Calculated properties

[HSE06] monoclinic MgPbSn₄Se₃S₃ (space group P2/m, No. 10) (remark: doubtful: it includes the strain energy of another functional's geometry): ΔH_mix relative to MgPbSn₄Se₆ (P2/m) and MgPbSn₄S₆ (P2/m) = 9.617 meV atom⁻¹
[PBEsol] monoclinic MgPbSn₄Se₅S (space group Pm, No. 6) (remark: doubtful: the cell and its end members may not have kept one structure): ΔH_mix relative to MgPbSn₄Se₆ (P2/m) and MgPbSn₄S₆ (P2/m) = 1.144 meV atom⁻¹
[PBEsol] monoclinic MgPbSn₄SeS₅ (space group Pm, No. 6) (remark: doubtful: the cell and its end members may not have kept one structure): ΔH_mix relative to MgPbSn₄Se₆ (P2/m) and MgPbSn₄S₆ (P2/m) = 3.004 meV atom⁻¹